Computed values

Ta3N4 (tantalum nitride) (space group Amm2, No. 38) was studied in r²SCAN, where its V/N equals 10 Å^3/atom.